DFT results

1. ZnCdCl3Br (space group P3m1, No. 156): PBE+D3(BJ) (remark: doubtful: the cell and its end members may not have kept one structure) energy of mixing from Cd2Cl3Br and Zn2Cl3Br in the P3m1 structure 13.7 meV/atom
2. BaAlGe (space group P-6m2, No. 187), Sn(Al), ε_biaxial = +2.25%, strain plane (0001) in the ordered-cell basis, doping level 1/8: WC (remark: doubtful: it includes the strain energy of another functional's geometry) substitution energy -0.20 eV
3. V2CO2 (space group I-4m2), sheet, 3 layers: LDA net magnetic moment 0.11 μB/atom
4. Ta4Zn5 (space group I4/mmm), neutral Ta vacancy, 27-atom cell: WC density of states within about 0.4 eV of the Fermi level 0.531 states/eV per atom
5. ordered W0.5Mo0.5Te2 (space group C2/m, No. 12), two-dimensional (2D) nanosheet, 2 ML: rev-vdW-DF2 ionization energy 5.01 eV
6. SnPtS4 (space group P2/m, No. 10): LDA calculated band gap 0.57 eV
7. HfSiC2 (space group R3m), (11-20) surface, 9.9 Å film: PBE surface energy 1.30 J/m2
8. (101)-oriented Ni2TlSe2 surface (space group I4/mmm, No. 139), thickness t = 3.7 Å: PBEsol surface energy 0.50 J/m2
9. zinc-blende Si0.5Ge0.5 (space group F-43m, No. 216), In(Si), on 1 of 16 sublattice sites: SevenNet-0 (machine-learned potential) substitution energy 0.42 eV
10. ordered MoS1.25Se0.75 (space group Pm, No. 6), neutral Se(S) (site 4 of 5), calculated in a cell of 24 atoms: GFN1-xTB (tight binding) (remark: doubtful: it relaxed to a cell whose proportions differ from the given one's by over 8%) calculated widest gap near the Fermi level 0.874 eV, calculated gap between filled and empty levels 0.874 eV
11. Na4Ag2SbAs (space group Amm2, No. 38): PET-MAD-S 1.6 (machine-learned potential) transverse speed of sound in a polycrystal 1.929 km/s, elastic Debye temperature 219.7 K
12. (11-20)-oriented GeSi4C surface (space group P3m1, No. 156), thickness t = 7.3 Å: PBEsol density of states within about 0.2 eV of the Fermi level 0.213 states/eV per atom
13. ordered W0.25Mo0.75Se2 (space group Pmm2, No. 25), neutral V(Se) (site 1 of 4), 24-atom cell, μ_i = μ_i(pure element): rev-vdW-DF2 formation energy 3.04 eV
14. TiCu, thin (100)-oriented layer, thickness ≈ 8 Å, Co substituted for the outermost Cu: PBE mean distance to the nearest neighbour 2.482 Å, height between the outermost atoms 6.215 Å, distance from a replaced site to the nearest atom of the rest of the film 2.390 Å
15. (0001)-oriented ilmenite-type zinc tin trioxide surface (space group R-3, No. 148), thickness t = 9.5 Å: WC (remark: doubtful: it includes the strain energy of another functional's geometry) surface energy 0.63 J/m2
16. (010)-oriented Mg2ZnO3 surface (space group C2/m, No. 12), thickness t = 4.5 Å: PBE ionization energy 4.92 eV
17. Hf2TiNbO8 (space group I-4m2, No. 119): PBEsol (remark: doubtful: it includes the strain energy of another functional's geometry) formation energy -3.10 eV/atom
18. SnPt2S3Se3 (space group Cm), sheet, 2 layers: HSE06@PBE (remark: doubtful) ionization energy 5.92 eV
19. ordered InAs0.5P0.5 (space group P3m1, No. 156), Fe(In) (next to 1 As and 3 P), on 1 of 18 sublattice sites: PBEsol substitution energy 1.68 eV
20. ordered In0.75Al0.25N (space group Pm, No. 6), neutral Al(In) (site 2 of 3), calculated in a cell of 32 atoms: mBJ calculated widest gap near the Fermi level 1.559 eV, calculated gap between filled and empty levels 1.559 eV
21. InGa2PAs2 (space group Imm2): PBE energy of mixing from Ga3PAs2 and In3PAs2 in the Imm2 structure 6.711 meV/atom
22. BiInSe3, two-dimensional (2D) nanosheet: PBE (remark: doubtful) electron affinity 4.44 eV
23. Janus SnSSe (space group P3m1, No. 156), two-dimensional (2D) nanosheet, 1-layer slab: revTPSS (remark: doubtful) ionization energy 6.07 eV
24. Zn2BVAs4 (space group I-4, No. 82): PET-OMAD-S (machine-learned potential) (remark: doubtful: the cell is unstable against strain in DFT) shear modulus (Hill average) 16.71 GPa, Young's modulus (Hill average) 46.88 GPa, elastic constant C11 90.09 GPa, elastic constant C12 71.31 GPa, elastic constant C13 73.37 GPa, elastic constant C33 115.4 GPa